First-principles data

[PBE0-D3(BJ)//ωB97X-D3(BJ)] the gas-phase dissociative electron attachment e⁻ + WMe4 → WMe3 + CH3⁻ (remark: not checked against measurements): 0 K thermochemical threshold energy = 3.00 eV
[r²SCAN] interstitial O at the coincidence interface of C54 TiSi2(001) with Si-terminated 3C-SiC(111), one solute atom per 0.59 nm², matched at 3:7 surface cells, rotated by 10.7°, SiC strained by 1.6% and 1%, with a the shortest axis and c the longest (remark: not checked against measurements; an idealized interface, with no sites tried inside the SiC; includes a transfer of charge that parted faces wouldn't have): surface segregation energy of an interstitial solute from bulk TiSi2 onto the SiC fracture surface (< 0 when bound) = -2.65 eV
[ωB97M-V//ωB97X-D3(BJ)] SnF + H⁻ channel of DEA to gaseous SnHF (remark: not checked against measurements): 0 K thermochemical threshold energy = 1.78 eV
[LAK on r2SCAN geometries] low-density amorphous InGaZnO4 (4.75 g/cm³), O vacancy (charge +1; the missing O was bonded to 2 In and 1 Ga; nearest metals Ga at 1.9 Å, In at 2.0 Å, In at 2.5 Å, Ga at 3.3 Å and In at 3.7 Å) (remark: not checked against measurements; a learned potential made the glass; this form is never the stable one in HSE06): square root of the second central moment of the full EPR spectrum due to In, Ga and H hyperfine interactions = 243.0 mT, standard deviation of the full EPR spectrum due to In, Ga and H hyperfine splittings excluding the largest-contributing nucleus = 19.7 mT, unpaired-spin participation ratio relative to the cell size (about 170 atoms) = 0.053
[ωB97M-V//ωB97X-D3(BJ)] gas-phase ligand exchange Cu(acac)2 + AlCl3 → Cu(acac)Cl + Al(acac)Cl2, acac: acetylacetonate (remark: not checked against measurements): enthalpy change from reactants to products at 298 K = -118.3 kJ mol⁻¹, Gibbs free energy of the products relative to the reactants at 100 °C and 1 bar = -123.8 kJ mol⁻¹, Gibbs free energy of the products relative to the reactants at 200 °C and 1 bar = -125.0 kJ mol⁻¹, Gibbs free energy of the products relative to the reactants at 300 °C and 1 bar = -126.2 kJ mol⁻¹, Gibbs free energy of the products relative to the reactants at 400 °C and 1 bar = -127.4 kJ mol⁻¹
[optB88-vdW//rev-vdW-DF2] C(CH3)CH2CH2CHCH ring adsorbed on Ir(111) (remark: the same calculation in rev-vdW-DF2 missed its lab check): E_form using CH4 gas and H2 gas as references = 4.07 eV
[vdW-DF2] Zr(NMe2)4 adsorbed on bare RuAl(110), coverage 1.00 per nm², intact: shortest bond from adsorbate N to surface Ru = 2.34 Å
[ωB97M(2)//PBE0-D3(BJ)] gas-phase reaction Hf(NMe2)3(OiPr) → Hf(NMe2)2(OiPr) + NMe2 (remark: not checked against measurements): BDE at 298 K = 394.8 kJ mol⁻¹
[optB88-vdW on rev-vdW-DF2 geometries] H-terminated Si(111) (one H per surface Si atom), ordered monolayer of the alkene C12H7F17 (Si-H* + R-CH=CH2 → Si-CH2CH2R*, R = 1H,1H,2H,2H-perfluorodecyl), 2.61 molecules per nm², 1 per cell (remark: not checked against measurements): per-molecule reaction energy ΔEr (from the uncoated surface and gaseous reactant, ΔEr < 0 favorable) = -2.47 eV
[ωB97M(2)//PBE0-D3(BJ)] gas-phase reaction ZnCl(NEtMe) → ZnCl(NHMe) + C2H4 (remark: not checked against measurements): Δ‡H at 298 K (one step) = 274.7 kJ mol⁻¹
[HSE06 ΔSCF on r2SCAN geometries] amorphous In-Zn-O with In:Zn = 1:2, O atom (neighbours Zn at 1.91 Å (which has 4 O), Zn at 1.96 Å (4 O), Zn at 2.00 Å (4 O), In at 2.18 Å (5 O)), defect-free, quenched sample 1 (remark: not checked against measurements; a learned potential made the glass): O 1s core-level binding energy shift relative to the O average in the defect-free film = -0.13 eV
[transition-state theory on optB88-vdW//r2SCAN+rVV10] amorphous RuO2 film on Ru(0001) bearing 3.8 OH/nm² (model of the native oxide on Ru), MoOCl4 adsorbed, 1.57 nm² cell (remark: not checked against measurements; includes a rearrangement of the surface; its electronic state is in doubt; one patch of a glass that a learned potential made; with estimated vibrations): Ea(molecular desorption, 250 °C) in the Arrhenius rate law = 2.06 eV, common logarithm of k_des in s⁻¹ for the molecularly adsorbed species leaving intact at 150 °C = -6.2, common logarithm of k_des in s⁻¹ for the molecularly adsorbed species leaving intact at 250 °C = -1.5, common logarithm of k_des in s⁻¹ for the molecularly adsorbed species leaving intact at 350 °C = 1.7, common logarithm of k_des in s⁻¹ for the molecularly adsorbed species leaving intact at 450 °C = 4.0
[RPBE on rescaled rev-vdW-DF2 geometries] one C atom filling a single Co vacancy 4.1 Å beneath the Al/Co-terminated (110) facet of CoAl, C relaxes off the site (remark: the same calculation in rev-vdW-DF2 missed its lab check on pure metals): substitutional incorporation energy of C from CH4 gas, with 2 H2 released and the displaced Co placed in ferromagnetic solid Co = 5.54 eV
[binary-encounter-Bethe (BEB) theory on Hartree-Fock orbitals with an ωB97M-V threshold] gaseous guan, name: the neutral radical of the N,N'-diisopropyl-2-dimethylamidoguanidinato ligand: total electron-impact ionization cross section at the peak = 28.0 Å²
[transition-state theory on rev-vdW-DF2//r2SCAN+rVV10] clean TiN (100) facet, MoO2Cl2 adsorbed on a full inhibitor layer of aniline (bound by aniline → C6H6N* + ½ H2; 4.5 per nm²), 1.78 nm² cell, gas at 10 Pa (remark: not checked against measurements; it binds more strongly between the inhibitors; its electronic state is in doubt; with estimated vibrations): log10 θ_mol,eq (fractional, non-reactive) at 400 °C = -10.7
[PBE0-D3(BJ)//ωB97X-D3(BJ)] gas-phase dissociation 1-C4F8 → CF3CFCFCF2 + F, parent molecule: octafluoro-1-butene (remark: not checked against measurements): bond dissociation energy at 0 K = 4.29 eV
[HSE] t-phase HfO2 (P42/nmc) with 12.5% Lu (cation-site basis) and 3.12% compensating O vacancies (O-site basis), stress-free, one quasi-random Hf28Lu4O62 cell (remark: not checked against measurements; the tetragonal cell is distorted, and is tetragonal only on average): shortest edge length of the pseudo-cubic unit cell = 5.116 Å, pseudocubic lattice parameter bpc, with apc ≤ bpc ≤ cpc = 5.116 Å, pseudocubic long-axis length = 5.126 Å
[r²SCAN] In-Ga-Zn oxide (amorphous, 4:2:3 metal atomic ratio), O atom (bonded to 3 In and 1 Zn; 3.07 Å from the defect) at an O vacancy (charge 0; the missing O was bonded to 4 In; nearest metals In at 2.2 Å, In at 2.2 Å, In at 2.4 Å, In at 2.4 Å and In at 3.1 Å) (remark: not checked against measurements; a learned potential made the glass; with the core hole its sign may differ): O 1s BE shift (initial state only) vs. mean O BE of the defect-free film = 0.17 eV, O 1s binding energy shift in the initial-state approximation, relative to the same atom without the defect = 0.06 eV
[r2SCAN+rVV10] free-standing (001) slab of polar orthorhombic (Pca21) HfO2 with 6 cation layers, polar axis c, bare, faces named by its polarization as cut (remark: not checked against measurements; the film left that phase as it relaxed, and what it became depends on the search): average bond length d_avg in cation layer 1 counted from the face on the positive side of the polarization = 2.053 Å, average bond length d_avg in cation layer 2 counted from the face on the positive side of the polarization = 2.113 Å, average bond length d_avg in cation layer 3 counted from the face on the positive side of the polarization = 2.119 Å, average bond length d_avg in cation layer 4 counted from the face on the positive side of the polarization = 2.119 Å, average bond length d_avg in cation layer 5 counted from the face on the positive side of the polarization = 2.113 Å, average bond length d_avg in cation layer 6 counted from the face on the positive side of the polarization = 2.053 Å
[scalar-relativistic Hartree-Fock] an isolated pair of neutral Ca and Sn atoms, lowest electronic state found, relative to the separate atoms (remark: not checked against measurements): interatomic potential energy U(r) at r = 1.2 Å = 81.22 eV, interatomic potential energy U(r) at r = 1.3 Å = 56.90 eV, interatomic potential energy U(r) at r = 1.4 Å = 40.03 eV, interatomic potential energy U(r) at r = 1.5 Å = 28.43 eV, interatomic potential energy U(r) at r = 1.6 Å = 20.49 eV, interatomic potential energy U(r) at r = 1.8 Å = 10.96 eV
[r2SCAN+rVV10] hexafluorobutadiene adsorbed on bare Mo(110), coverage 0.89 per nm², intact (remark: at best metastable, as a reacted form is lower in r2SCAN+rVV10): shortest bond from adsorbate C to surface Mo = 2.13 Å, shortest bond from adsorbate F to surface Mo = 2.28 Å, largest-magnitude change in C-F bond length on adsorption (signed) = 0.195 Å, largest adsorption-induced change in C-C bond length = 0.186 Å
[r2SCAN+rVV10] a-Si3N4 surface bearing 4.3 NH2 groups and 4.3 NH groups per nm², reaction [C2H2N3]* + Mo(CO)6 → [C2H2N3]Mo(CO)5* + CO at a full inhibitor layer of 1,2,4-triazole (bound by triazole + NH2* → C2H2N3* + NH3; 3.4 per nm²), 1.16 nm² cell (remark: one patch of a glass that a learned potential made; the slab has a lower form): Mo–N distance between the reacting atoms in the transition state = 2.85 Å, Mo–C distance between the reacting atoms in the transition state = 2.85 Å
[r²SCAN] B at the (10-13)[1-210] symmetric tilt grain boundary in hcp Ru, most stable interstitial site, one solute atom per 0.67 nm² (remark: this method missed its lab check): segregation energy relative to an interstitial site in bulk Ru (negative = favorable segregation) = -1.98 eV
[harmonic transition-state theory on rev-vdW-DF2] HI* → H* + I* on Si-terminated TaSi2(10-12) (remark: this method missed its lab check on barriers): lg(k_fwd/s⁻¹) at 200 °C = 11.8, lg(k_fwd/s⁻¹) at 300 °C = 11.9, lg(k_fwd/s⁻¹) at 400 °C = 11.9, log10 of the reaction probability per incident gas molecule at 300 °C = -0.3
[ωB97M-V//ωB97X-D3(BJ)] gas-phase dissociation La(iPr-fmd)2⁺ → La(iPr-fmd) + iPr-fmd⁺ (rearranged), iPr-fmd: N,N'-diisopropylformamidinato (remark: not checked against measurements; a ground state's spin is unsure): dissociation energy D_0 = 6.37 eV
[HSE06-D3(BJ)//r2SCAN+rVV10] hydroxylated rutile SnO2(110), with 4.7 terminal OH and 4.7 bridging OH per nm², reaction O-H* + SiMe3(NMe2) → O-SiMe3* + HNMe2 (SiMe3(NMe2) = (dimethylamino)trimethylsilane), 1.29 nm² cell (remark: r2SCAN+rVV10 missed its lab check on barriers; a lower path may exist; sensitive to the slab's thickness): transition-state level, with the zero of energy at the separated reactants = -0.10 eV, largest local barrier along the path, from an on-path minimum = 0.84 eV
[r²SCAN] amorphous In-Ga-O with In:Ga = 1:1, In atom (bonded to 6 O; 3.69 Å from the defect) at interstitial H (charge +1; as a hydroxyl; nearest metals In at 2.6 Å, Ga at 2.8 Å, In at 2.8 Å, Ga at 3.0 Å and Ga at 3.0 Å) (remark: such values missed their lab check, which had only other elements; a learned potential made the glass): ¹¹⁵In quadrupolar coupling constant C_Q = -218 MHz, electric field gradient asymmetry parameter = 0.89
[B2GP-PLYP-D3(BJ)//ωB97X-D3(BJ)] gas-phase dissociative electron attachment e⁻ + GaMe3(SMe2) → GaMe2(SMe2)⁻ (as loosely held pieces) + CH3 (remark: not checked against measurements): 0 K thermochemical threshold energy = 2.60 eV
[r2SCAN+rVV10] t-phase HfO2 (P42/nmc) with 6.25% Gd (cation-site basis) and 1.56% compensating O vacancies (O-site basis), clamped to the polar phase's (001) plane at +1% biaxial strain, in its own lowest orientation, one quasi-random Hf30Gd2O63 cell (remark: not checked against measurements; the tetragonal cell is distorted, and is tetragonal only on average; 4f levels left out): theoretical electronic band gap (counting any defect levels) = 4.72 eV
[CCSD(T)//ωB97X-D3(BJ)] GeFCl⁻ formation by electron attachment to gas-phase GeHFCl with loss of a neutral hydrogen atom (remark: not checked against measurements): 0 K thermochemical threshold energy = 0.06 eV
[PBE0-D3(BJ)//ωB97X-D3(BJ)] gas-phase dissociative electron attachment e⁻ + InMe3(NHMe2) → InMe3⁻ + HNMe2 (remark: not checked against measurements): 0 K thermochemical threshold energy = 0.52 eV
[PBE0-D3(BJ) on r2SCAN+rVV10 geometries] H-containing amorphous SiBCN (8 at.% H, simulated as Si28B24N54C8H10), one H2O molecule, at one cell's bottleneck, in a ring of 4 Si, 5 B and 9 N atoms, centred 1.78 Å from the nearest atom of the undisturbed glass, closest contact O to H 1.86 Å (remark: not checked against measurements; the glass is a bond-switching model; for the intact gas, which may also react with the glass; a lower path may be missing): permeation activation energy EP (maximum along the most favorable pathway through the glass, measured from the free gas) = -0.13 eV, energy barrier for diffusion along the easiest path through the glass (highest point minus lowest-energy site) = 0.70 eV